Calculated properties

tetragonal HfO6Sn2 (No. 136) / r²SCAN / average volume per atom 12.3 Å³ per atom
trigonal AgScSe6Ti2 (No. 162) / r²SCAN+D4 / average volume per atom 22.4 Å³ per atom
tetragonal Cu2La4O4S3 (No. 139) / r²SCAN+rVV10 / average volume per atom 17.7 Å³ per atom
trigonal As3LiPt3Ti2 (No. 156) / r²SCAN / average volume per atom 17.6 Å³ per atom